Al(CH3)2Cl* dissociation to Al(CH3)Cl* + CH3* on the Al termination of θ-CuAl2(001) at a precoverage of 21.9 Cu atoms nm⁻², simulation cell of 1.46 nm² in the surface plane by harmonic transition-state theory on RPBE//rev-vdW-DF2 (remark: the surface itself rearranges; the layer rearranges into a lower form than its reference; an adsorbed state may be short-lived; it may split as it lands; the layer has a lower arrangement that the search missed; the barrier may be too high, as the path starts above the reactants' lowest state; counts from the reactant's rearranged layer; the top may be too high, as its layer is in a higher form than the reactant's; the layer is metastable; may be too fast, as any rise to the separated fragments isn't counted) → log10 k_f(200 °C) in s⁻¹ 3.0, log10 k_f(300 °C) in s⁻¹ 4.9, log10 k_f(400 °C) in s⁻¹ 6.2
adsorbed F atom on O-precovered Ru(0001), O precoverage 11.8 × 10¹⁴ cm⁻², simulation cell of 1.02 nm² in the surface plane by r2SCAN+rVV10//rev-vdW-DF2 (remark: the same calculation in rev-vdW-DF2 missed its lab check on clean surfaces) → E_ads (negative if bound) -3.38 eV, coverage-induced change in adsorption energy from the clean surface (positive if weaker) 0.84 eV
Se-substitutional I in freestanding ML 2H-MoSe2 by HSE06 (remark: a lower bound, as the guest's own compounds aren't counted; not checked against measurements) → E_form (neutral, Mo-rich, solid I reservoir) 0.88 eV, E_form (neutral, Se-rich, solid I reservoir) 2.04 eV
Si(111), with one H on each top Si atom, etch step (*Si)SiH2Cl + HF(g) → *SiH + SiH2ClF(g) (HF breaking the last Si-Si back bond), 1.15 nm² cell by rev-vdW-DF2//r2SCAN+rVV10 (remark: not checked against measurements) → initial-state adsorption energy E_ads (negative values indicate binding) -0.23 eV, overall reaction energy, separated reactants to separated products -0.99 eV, energy of the adsorbed products relative to the separated reactants, before desorption -1.16 eV, energy to desorb the gaseous product 0.17 eV
clean copper (111) surface, dicarbonyl(cyclopentadienyl)(ethyl)ruthenium adsorbed, lateral cell area: 0.88 nm² by rev-vdW-DF2//r2SCAN+rVV10 (remark: this method missed its lab check on desorption) → ΔE_ads for the molecularly adsorbed state (negative = stable) -0.63 eV
oxygen atom transfer between RuO4 and CO to give RuO3 and CO2 in the gas phase by transition-state theory with Eckart tunneling on r2SCAN-D4//ωB97X-D3(BJ) (remark: the same calculation in ωB97M-V missed its lab check on rates; spin-contaminated; a far lower saddle may exist) → log₁₀ of the second-order rate constant (cm³ molecule⁻¹ s⁻¹) in the infinite-pressure limit at 100 °C -22.6, log₁₀ of the second-order rate constant (cm³ molecule⁻¹ s⁻¹) in the infinite-pressure limit at 200 °C -20.4, log₁₀ of the second-order rate constant (cm³ molecule⁻¹ s⁻¹) in the infinite-pressure limit at 300 °C -18.9, log₁₀ of the second-order rate constant (cm³ molecule⁻¹ s⁻¹) in the infinite-pressure limit at 400 °C -17.8
the reaction Co(iPr-amd)2(g) → Co(s) + HiPr-amd(g) + CH3CCH(g) + 2 CH3CN(g) + 1/2 C2H4(g) + 2 H2(g), HiPr-amd: N,N'-diisopropylacetamidine, iPr-amd: N,N'-diisopropylacetamidinate by ωB97M(2) with measured sublimation enthalpies (remark: the same calculation in ωB97M-V missed its lab check) → ΔH_rxn(298 K) 4.11 eV
substitutional F at the O site in a-InGaZnO with In:Ga:Zn = 1:1:4, mean over sites, E_F = E_c, versus ½F2 and ½O2 by r2SCAN (remark: a learned potential made the glass; not checked against measurements; some of its traps are shallow in r2SCAN, and may ionise in a larger cell) → energy of formation for charge state -1 0.84 eV
Ta-terminated rock-salt TaN(111) / L12 Al3Sc(111) junction, lower crystal first, 13:4 ratio of surface cells, max. strain 1.6%, 14° between close-packed directions of adjacent crystals by PBEsol + Landauer transport (remark: the same calculation in r2SCAN missed its lab check on sharp joins of pure metals; an idealized interface) → ASR (area-specific resistance) 2.00 fΩ m², average electron reflection probability R from the lower TaN side 81.3 %, ⟨R⟩ from the top Al3Sc side 42.7 %, area-normalized Landauer conductance 0.3094 ×10¹⁵ S/m²
transition state for the gas-phase abstraction reaction AlH(CH3)2 + OH → Al(CH3)2 + H2O, on the S = 1/2 spin surface by ωB97X-D3(BJ) → distance between the Al and H atoms of the bond being broken 1.85 Å, MBO(Al–H) for the breaking bond 0.57, forming O–H bond length 1.22 Å, Mayer bond index for the forming O-H bond 0.43
O2 adsorbed on bare α-quartz SiO2(0001) with siloxane-bridge termination, molecularly adsorbed at 0.70 per nm² by RPBE-D3//r2SCAN+rVV10 (remark: not checked against measurements) → adsorption energy E_ads (negative = exothermic) -0.10 eV
gaseous GaCl2(OH), name: dichloro(hydroxo)gallium by binary-encounter-Bethe (BEB) theory on Hartree-Fock orbitals with an ωB97M-V threshold (remark: not checked against measurements) → total electron impact ionisation cross-section at 100 eV 9.80 Å², total electron impact ionisation cross-section at 200 eV 8.06 Å², total electron impact ionisation cross-section at 500 eV 4.97 Å², total electron impact ionisation cross-section at 1000 eV 3.11 Å²
amorphous InGaZnO4 of low density (4.75 g/cm³), Ga atom (bonded to 4 O; 3.65 Å from the defect) at an O vacancy (charge +2; the missing O was bonded to 1 In and 2 Ga; nearest metals In at 2.0 Å, Ga at 2.7 Å, Ga at 3.0 Å, Ga at 3.2 Å and Ga at 3.7 Å) by r2SCAN (remark: not checked against measurements; a learned potential made the glass; includes a lasting rearrangement of the glass; without the cell's charged background, about 0.2 eV higher per unit of positive charge; with the core hole its sign may differ) → initial-state chemical shift of the Ga 1s binding energy from its mean in the defect-free film 0.24 eV, initial-state Ga 1s core-level binding energy shift relative to the same atom in the defect-free structure -0.13 eV
4H-silicon carbide, P_{C}-F_{C} pair, most stable configuration of each charge state by HSE06 (remark: not checked against measurements) → lowest principal value of the elastic dipole tensor for q = +1, E_F = E_VBM (positive = expansive) 6.4 eV, intermediate principal component of the defect elastic dipole in charge state +1, Fermi energy at the valence-band maximum, positive for a defect that expands the host 26.4 eV, P_max(q = +1, E_F = E_VBM), largest eigenvalue of the elastic dipole tensor (positive = expansion) 39.0 eV
amorphous HfO2 surface with OH at an areal density of 6.7 nm⁻², C atom (in CH3; bonded to 3 H, and to O of the surface) of reacted CH2 (turned into CH3 (with H from the slab, on O)), surface coverage 0.84 nm⁻² by r2SCAN+rVV10 (remark: one small patch, and a learned potential made the glass; other products may be lower) → d(C–H) 1.09 Å, C–O bond length to the surface 1.43 Å, height h above the top non-H atom of the adsorbate-free slab -0.6 Å
Cu(111)/w-Al0.75Y0.25N(0001)/Cu(111) capacitor in short circuit, single-domain film of 8 cation layers, minority cations ordered in zigzag chains, sharp interfaces, fcc Cu electrodes strained to the film lattice by LDA on r2SCAN+rVV10 geometries (remark: not checked against measurements) → out-of-plane electric field E_z inside the film (negative if antiparallel to P) 0.3 MV/cm
the product complex of the gas-phase ligand exchange Rh(CH2CHCH2)3 + SiCl4 → Rh(CH2CHCH2)2Cl + SiCl3CH2CHCH2, singlet by r2SCAN-D4//ωB97X-D3(BJ) (remark: not checked against measurements) → enthalpy relative to the separated reactants at 298 K -32.0 kJ mol⁻¹
nickel (Ni) (space group Fm-3m), foreign Au atom on the (111) crystal face, unreconstructed stepped (332) surface, 11.3 Å wide terraces, close-packed B steps with triangular microfacets, one step-edge Ni replaced by Au every 7.3 Å along the edge by PBEsol → Au magnetic moment 0.0 Bohr magnetons
zinc-blende GeSi, Bi_{Si} center, using elemental reference phases for the atomic chemical potentials by rev-vdW-DF2 with HSE06 band edges (remark: not checked against measurements) → defect formation enthalpy with the Fermi energy at midgap 1.42 eV, favoured charge state with the Fermi energy at the middle of the band gap 1 e
RP-phase Sr4Ti3O10, (001) film clamped to the lattice of SrMoO3, space group Aea2, the ideal Ruddlesden-Popper cell's axes a ≤ b by r2SCAN+rVV10 (remark: not checked against measurements; its symmetry isn't settled) → average polar displacement of Ti along a 0.076 Å, mean Ti polar displacement ⟨u_b⟩ 0.076 Å, average polar displacement of Ti along c 0.000 Å
gas-phase dissociation AlMe(OH)2 → AlMe(OH) + OH by ωB97M-V//ωB97X-D3(BJ) (remark: not checked against measurements) → bond strength (BDE, 0 K) 5.59 eV
clean TiN (100) facet, reaction SiMe3(NMe2) → SiMe3* + NMe2* (SiMe3(NMe2) = (dimethylamino)trimethylsilane), supercell area 1.16 nm², p_gas = 10 Pa by transition-state theory on r2SCAN+rVV10 (remark: this method missed its lab check on sticking probabilities; with estimated vibrations) → log10(ν / s⁻¹) of the reaction out of the adsorbed state at 250 °C 12.3, log k (base 10, k in s⁻¹) for the surface reaction from the adsorbed state at 250 °C 1.2
amorphous Si3N4 with 4.3 NH2 and 4.3 NH per nm², reaction N-[C3H7Cl2Si]* + MoCl5 → N-MoCl4* + [C3H7Cl2Si]Cl at a full inhibitor layer of trichloro(propyl)silane (bound by Si(nPr)Cl3 + H* → SiC3H7Cl2* + HCl; 2.6 per nm²), less one molecule per cell,, 1.16 nm² cell, gas at 10 Pa by transition-state theory on optB88-vdW//r2SCAN+rVV10 (remark: not checked against measurements; from a constrained structure, not a true saddle; its edge-sharing tetrahedra may be unusually reactive; one patch of a glass that a learned potential made; the separated products may be too high; the slab has a lower form; with estimated vibrations) → log10 of net reaction events per site per second at 250 °C, disregarding competing reactions -18.6, log10 of net reaction events per site per second at 400 °C, disregarding competing reactions -14.9, log10 of net reaction events per site per second at 550 °C, disregarding competing reactions -12.5
amorphous phase of In-Ga-Zn-O with 2:2:1 cation stoichiometry, O atom (bonded to 1 In, 2 Ga and 1 Zn; 3.81 Å from the defect) at interstitial H (charge +1; as a hydroxyl; nearest metals Ga at 2.5 Å, Ga at 2.5 Å, In at 2.6 Å, Ga at 2.7 Å and In at 3.1 Å) by LAK on r2SCAN geometries (remark: such values missed their lab check; a learned potential made the glass) → ¹⁷O quadrupolar coupling constant C_Q 3.38 MHz